Simulation summary

We ran HSE06 on r2SCAN+rVV10 geometries on perovskite SrTiO3 with 3 Y for Sr and 3 Al for Ti in 8 formula units (one quasi-random cell, stress-free, space group P1) (remark: not checked against measurements) and found that its calculated band gap is 3.80 eV. We ran rev-vdW-DF2 on the reaction CHCHCHCHCO* + O* → CCHCHCHCO* + OH* on Rh(111) (remark: not checked against measurements) and found that its reaction energy (each species adsorbed separately) is 0.30 eV. When an O vacancy (charge +2) in a-InGaO (In:Ga = 1:1) is calculated with r2SCAN (remark: not checked against measurements; a learned potential made the glass; without the cell's charged background, about 0.2 eV higher per unit of positive charge; with the core hole its sign may differ; some sites include a lasting rearrangement of the glass), the initial-state O 1s binding-energy shift (averaged over the O within 4 Å of the defect, relative to the same atoms without it, mean over 16 sites) is 0.09 eV, the initial-state O 1s binding-energy shift (averaged over the O within 4 Å of the defect, relative to the same atoms without it, lowest of 16 sites) is -0.10 eV and the initial-state O 1s binding-energy shift (averaged over the O within 4 Å of the defect, relative to the same atoms without it, highest of 16 sites) is 0.33 eV. We ran transition-state theory with Eckart tunneling on r2SCAN-D4//ωB97X-D3(BJ) on the reaction ScCl3(g) + Si2H6(g) → Sc(SiH3)Cl2(g) + SiH3Cl(g) (remark: not checked against measurements) and found that its log10 of the rate constant in cm³ molecule⁻¹ s⁻¹ (100 °C, high-pressure limit) is -28.1, its log10 of the rate constant in cm³ molecule⁻¹ s⁻¹ (200 °C, high-pressure limit) is -24.4, its log10 of the rate constant in cm³ molecule⁻¹ s⁻¹ (300 °C, high-pressure limit) is -22.5 and its log10 of the rate constant in cm³ molecule⁻¹ s⁻¹ (400 °C, high-pressure limit) is -21.2. We ran HSE06 on Sc3P2 (Pnma) (r2SCAN structure, axes b < a < c) and found that its ballistic conductance per area (across the (001) plane) is 0.160 ×10¹⁵ S/m², its ballistic conductance per area (across the (100) plane) is 0.149 ×10¹⁵ S/m², its ballistic conductance per area (across the (010) plane) is 0.360 ×10¹⁵ S/m², its ballistic conductance per area (across the (110) plane) is 0.327 ×10¹⁵ S/m², its ballistic conductance per area (across the (101) plane) is 0.158 ×10¹⁵ S/m² and its ballistic conductance per area (across the (011) plane) is 0.351 ×10¹⁵ S/m². When gaseous SnH2(PMe3) is calculated with PBE0-D3(BJ), the Sn-H distance (centre to ligand) is 1.783 Å, the Sn-P distance (centre to ligand) is 2.616 Å, the intrinsic atomic orbital charge on the central Sn is -0.06 e and the Bader charge on the central Sn is 0.66 e. When thermal ALD of RuAl on Al-terminated RuAl(100) from Ru(dmbd)(CO)3, then AlH(CH3)2 (doses: 10 Pa for 2 s then 100 Pa for 10 s, with 5 s purges, dmbd: 2,3-dimethylbutadiene) is calculated with a mean-field microkinetic model on optB88-vdW//rev-vdW-DF2 (worse than guessing on published processes) (remark: this model missed its lab check; growth from the precursor alone may be false; the model has no sink for the precursor's carbon, so any that stays limits growth; some by-products' volatility is assumed; unlimited, CVD-like growth from an endless supply of gas, off the film's composition, with solid Al2O3 favoured; the co-reactant alone keeps depositing its own metal), the net Al growth per cycle (400 °C) is 200 atoms/nm² and the net Ru growth per cycle (400 °C) is 0.20 atoms/nm². When the reaction O-H* + HfCpCl3 → O-Hf(C5H5)Cl2* + HCl (HfCpCl3 = trichloro(cyclopentadienyl)hafnium) at a full inhibitor layer of acetic acid (bound by AcOH + OH* → C2H3O2* + H2O; 3.4 per nm²), less one molecule per cell, on amorphous SiO2 surface bearing 4.1 OH groups per nm² (1.45 nm² cell) is calculated with r2SCAN+rVV10 (remark: one patch of a glass that a learned potential made; the slab has a lower form), the Bader charge of the reacting O atom at the transition state is -1.53 e, the Bader charge of the reacting H atom at the transition state is 0.37 e, the Bader charge of the reacting Hf atom at the transition state is 2.48 e and the Bader charge of the reacting Cl atom at the transition state is -0.36 e. When iron-doped tetragonal HfO2 (space group P42/nmc) with Fe on 18.8% of its cation sites and compensating vacancies on 4.69% of its O sites (stress-free, one quasi-random Hf26Fe6O61 cell) is calculated with r2SCAN+rVV10 (remark: the tetragonal cell is distorted, and is tetragonal only on average), the mean Born effective charge of Fe is 3.55 e, the mean Born effective charge of Hf is 5.24 e and the mean Born effective charge of O is -2.58 e. We ran PBEsol on polar orthorhombic (Pca21) ZrO2 with Si on 6.25% of the cation sites ((111) film at -1% biaxial strain, one quasi-random Zr30Si2O64 cell, single domain, axis 1 the long one and 3 along the polarization as counted from fluorite) (remark: not checked against measurements) and found that its piezoelectric constant e33 is -1.89 C/m², its piezoelectric constant e31 is -1.42 C/m², its piezoelectric constant e32 is -1.94 C/m², its piezoelectric constant e15 is -0.18 C/m² and its piezoelectric constant e24 is 0.97 C/m². When the reaction Ti(cyclo[CCHCHCHCHCH])(C6H6)* → Ti(C6H6)* + cyclo[CCHCHCHCHCH]* on Si-terminated C54-TiSi2(111) is calculated with RPBE//rev-vdW-DF2 (remark: the saddle has no imaginary mode on a rigid slab), the activation barrier from the adsorbed reactant is 0.17 eV. When the gas-phase reaction PBr2 → PBr + Br is calculated with CCSD(T)//PBE0-D3(BJ), the bond dissociation enthalpy at 298 K is 251.9 kJ/mol. When an isolated slab with 5 metal-atom layers built from bulk P21/c Hf0.5Zr0.5O2 in the (-111) orientation (Hf and Zr in alternate planes, with 3 H2O taken up on each face per 44 Å² cell) is calculated with one-shot HSE06 on r2SCAN+rVV10 orbitals and geometries (remark: this method missed its lab check; sensitive to the arrangement of H; the k-mesh can miss a band edge), the ionisation energy (from the bulk band edge, mean of both faces) is 6.88 eV. When a C atom (bonded to 3 H and C) of intact adsorbed EtCOOH on adsorbate-free CoSi2(111) cut to expose an intact Si-Co-Si sandwich layer (coverage 0.91 per nm²) is calculated with RPBE ΔSCF on r2SCAN+rVV10 geometries (remark: not checked against measurements; at best metastable, as a reacted form is lower; the hole is probably overscreened in this small cell; a charge-transfer final state, so the main line may lie higher), the core-level C 1s binding-energy shift (relative to C bonded to 3 H and C in gaseous EtCOOH, after adding the adsorbate-free surface's work function) is -0.06 eV. When a short-circuited TiN(111)/Hf0.5Zr0.5O2(001)/TiN(111) capacitor with a polar Pca2_1 film and Ti-terminated electrodes (8 cation planes thick, ordered alloy, rock-salt TiN strained to fit the film, abrupt single-domain model, polarization counted from cubic fluorite, with 1/2 N added for each outermost cation at its top interface, polarized toward the top interface) is calculated with RPBE on r2SCAN+rVV10 geometries (remark: not checked against measurements; a band edge is near the Fermi level in r2SCAN+rVV10, so carriers may spill into the film; the reference film became distorted at an interface), the shift of the top interface's electron barrier from the stoichiometric interface's is -0.18 eV. We ran r2SCAN+rVV10 on polar orthorhombic (Pca21) HfO2 with Sc on 3.12% of the cation sites and F on 1.56% of the anion sites (stress-free, one quasi-random Hf31ScO63F cell, single domain, axis 1 the long one and 3 along the polarization as counted from fluorite) and found that its clamped-ion piezoelectric constant e33 is 0.61 C/m², its internal-strain part of the piezoelectric constant e33 is -1.95 C/m² and its clamped-ion elastic constant C33 is 451 GPa. When pseudomorphic Fe on Ag(111) (1 monolayer) is calculated with r2SCAN+rVV10, the work function is 4.54 eV, the shortest distance from the first layer to substrate Ag is 2.72 Å, the Bader charge per atom of the first layer is 0.16 e, the magnitude of the top layer's Hirshfeld spin moment per atom is 3.18 μB and the top layer's d-band centre relative to the Fermi level is -1.37 eV. We ran r2SCAN on an In atom (neighbours O at 2.04, 2.06 and 2.10 Å; H at 1.75 Å; nearest metal Zn at 2.97 Å; 1.75 Å from the defect) at interstitial H (charge -1; as H on metal; nearest metals In at 1.7 Å, In at 1.9 Å, In at 2.7 Å, In at 2.8 Å and In at 3.4 Å) in a-InZnO (In:Zn = 1:1) (remark: such values missed their lab check, which had only other elements; a learned potential made the glass; usually not the lowest form at this charge) and found that its quadrupole coupling C_Q of ¹¹⁵In is 147 MHz and its field-gradient asymmetry η is 0.32. When the aqueous-phase attack of the H2F3⁻ ion that cleaves the Si–N bond of Si(NH2)2F-NHSiH3 (a cluster representing silicon nitride) (3 further explicit waters, etchant at 1 mol/L, associative path) is calculated with LC-ωPBE-D3(BJ)/SMD//B3LYP-D4 (remark: this method missed its lab check), the Gibbs energy of the third intermediate relative to the separated reactants (adduct, 25 °C) is -47.4 kJ/mol, the Gibbs energy of the fourth transition state relative to the separated reactants (2 H transfers, 25 °C) is -38.4 kJ/mol, the Gibbs energy of the fourth intermediate relative to the separated reactants (adduct, 25 °C) is -60.0 kJ/mol, the Gibbs energy of the fifth transition state relative to the separated reactants (2 H transfers, 25 °C) is -37.3 kJ/mol, the Gibbs energy of the fifth intermediate relative to the separated reactants (adduct, 25 °C) is -80.8 kJ/mol and the Gibbs energy of the sixth transition state relative to the separated reactants (Si-N breaks, 25 °C) is -33.0 kJ/mol. When an O atom (bonded to 2 In and 1 Zn; 3.27 Å from the defect) at an O vacancy holding two H (charge 0; as two H on metals; the missing O was bonded to 2 In and 1 Ga; nearest metals In at 2.0 Å, Ga at 2.0 Å, In at 2.9 Å, Ga at 3.6 Å and Ga at 3.9 Å) in InGaZnO4 in the amorphous state is calculated with LAK on r2SCAN geometries (remark: such values missed their lab check; a learned potential made the glass; includes a lasting rearrangement of the glass), the quadrupole coupling C_Q of ¹⁷O is 4.62 MHz. We ran HSE06 on Fe on Ga's site in β-Ga2O3 (C2/m) (octahedral Ga site, neutral, 5 unpaired electrons) and found that its on-site force constant of Fe (softest direction) is 13.2 eV/Å², its on-site force constant of Fe (intermediate direction) is 17.7 eV/Å² and its on-site force constant of Fe (stiffest direction) is 19.2 eV/Å². We ran rev-vdW-DF2//r2SCAN+rVV10 on the etch step *AlF2 + *F → AlF3(g) (the Al is an adatom, and takes F from the terrace) on NiAl(110) with 9.7 F per nm² on its terrace (0.92 nm² cell) (remark: not checked against measurements; other bonds change too) and found that its activation barrier (from the start of the path) is 0.10 eV, its reverse barrier (from the adsorbed products) is 0.28 eV and its overall barrier (largest rise from any state to a later one, desorption included) is 1.88 eV. When gaseous SeCl(OMe) (name: chloro(methoxo)selenium) is calculated with ωB97M-V//ωB97X-D3(BJ), the Se 4p share of the extra electron's orbital in the relaxed anion is 81 %, the Cl 3p share of the extra electron's orbital in the relaxed anion is 13 % and the root-mean-square radius of the extra electron's orbital in the relaxed anion is 1.7 Å. When an O atom (bonded to 1 In and 2 Ga; 2.77 Å from the defect) at interstitial H (charge -1; as a hydroxyl; nearest metals In at 2.6 Å, Ga at 2.8 Å, Ga at 2.8 Å, In at 2.9 Å and Ga at 3.0 Å) in amorphous In-Ga oxide (In:Ga = 3:1) is calculated with HSE06 on r2SCAN geometries (remark: such values missed their lab check; a learned potential made the glass; it may ionize in a larger cell; metals trap two of the electrons, and in HSE06 such forms are almost never as stable as charge +1), the quadrupole coupling C_Q of ¹⁷O is 3.66 MHz. When the reaction O-H* + MoCp2H2 → O-MoH2(C5H5)* + CpH (MoCp2H2 = bis(cyclopentadienyl)dihydridomolybdenum) at a full inhibitor layer of acetic acid (bound by AcOH + OH* → C2H3O2* + H2O; 5.4 per nm²), less one molecule per cell, on amorphous Al2O3 surface bearing 7.2 OH groups per nm² (1.11 nm² cell) is calculated with rev-vdW-DF2//r2SCAN+rVV10 (remark: not checked against measurements; a higher saddle may lie on the way; an unconfirmed saddle; one patch of a glass that a learned potential made; the reference layer relaxed to a lower form; the slab has a lower form), the transition-state energy (relative to the separated reactants) is 3.30 eV, the activation barrier (from the adsorbed state) is 3.98 eV and the shift of the transition-state energy by the inhibitor (inhibited less uninhibited surface, each at its best site) is 2.66 eV. We ran r2SCAN on Ti migration by the vacancy mechanism in Ti2N (P42/mnm) (self-diffusion, rich limits set by the pure elements or spontaneous vacancies, ignoring other compounds) (remark: this method missed its lab check; diffusion in real samples may be far faster) and found that its activation energy of diffusion with equilibrium vacancies (Ti-rich) is 6.28 eV and its activation energy of diffusion with equilibrium vacancies (N-rich) is 4.07 eV. We ran optB88-vdW//rev-vdW-DF2 on the reaction CH2CCHCHCHCHCC* → CH2CCHCH* + CHCHCC* on Si-terminated PtSi(011) (axes b < a < c) (remark: not checked against measurements) and found that its reaction energy (each species adsorbed separately) is -0.15 eV. We ran LDA on t-phase ZrO2 (P42/nmc) doped with 6.25% La (cation-site basis) and 3.12% F (anion-site basis) (stress-free, one quasi-random Zr30La2O62F2 cell) (remark: the same calculation in r2SCAN+rVV10 missed its lab check) and found that its mean static permittivity (at fixed strain) is 38.5, its lowest principal static permittivity (at fixed strain) is 22.2, its middle principal static permittivity (at fixed strain) is 46.2 and its highest principal static permittivity (at fixed strain) is 47.1. When an O atom (in OH; bonded to H, and to Ta of the surface) of reacted acetic acid (split into C2H3O (on Ta) and OH (on Ta)) on structurally distorted (100)-oriented cubic TaN with a bare surface (coverage 0.65 per nm²) is calculated with RPBE ΔSCF on r2SCAN+rVV10 geometries (remark: not checked against measurements; the thin slab distorts; the surface is metastable, as it has a lower form; the slab is probably too thin, so it may be 0.4 eV off; other products may be lower), the core-level O 1s binding-energy shift (relative to O bonded to H and C in gaseous AcOH, after adding the adsorbate-free surface's work function) is -5.51 eV. When the reaction [C2H3O2]* + HfCpCl3 → Cl* + [C2H3O2]Hf(C5H5)Cl2 (HfCpCl3 = trichloro(cyclopentadienyl)hafnium) at a full inhibitor layer of acetic acid (bound by AcOH + NH2* → C2H3O2* + NH3; 4.3 per nm²), less one molecule per cell, on amorphous Si3N4 with 4.3 NH2 and 4.3 NH per nm² (1.16 nm² cell) is calculated with ωB97M-V//r2SCAN+rVV10 (remark: not checked against measurements; its edge-sharing tetrahedra may be unusually reactive; one patch of a glass that a learned potential made; the slab has a lower form), the transition-state energy (relative to the separated reactants) is 0.34 eV, the activation barrier (from the adsorbed state) is 2.05 eV, the reaction energy (from the separated reactants to the adsorbed products) is -0.84 eV and the reaction energy (from the separated reactants to the separated products) is 0.15 eV. When a Zn atom (neighbours O at 1.89, 1.91 and 1.98 Å; nearest metal Ga at 2.88 Å; 1.9 Å from the defect) at an O vacancy (charge +1; the missing O was bonded to 1 In, 1 Ga and 1 Zn; nearest metals Ga at 1.7 Å, Zn at 1.9 Å, In at 2.1 Å, Zn at 3.3 Å and In at 3.4 Å) in amorphous 2:1:2 indium-gallium-zinc oxide is calculated with HSE06 on r2SCAN geometries (remark: not checked against measurements; a learned potential made the glass; the isotropic part lacks core polarization; this form is never the stable one in HSE06), the isotropic ⁶⁷Zn hyperfine coupling is 103 MHz, the principal ⁶⁷Zn hyperfine value (smallest in size) is 92.0 MHz, the principal ⁶⁷Zn hyperfine value (middle in size) is 98.0 MHz and the principal ⁶⁷Zn hyperfine value (largest in size) is 120 MHz. When Sb on Si's site next to interstitial N in diamond cubic Si (Fd-3m) (net spin 0 μB at charge +2 and 1 μB at charge +1) is calculated with HISS (remark: such barriers missed their lab check, and real ones can be far lower), the classical capture barrier from the configuration-coordinate curves (hole capture at charge +1) is 0.03 eV and the Marcus capture barrier (hole capture at charge +1) is 0.04 eV.